Calculated properties

Fr$_{4}$Mg$_{2}$OSe$_{3}$ (#8) by DFT-r2SCAN => mean distance from the O site to its 2 nearest neighbours 1.941 Å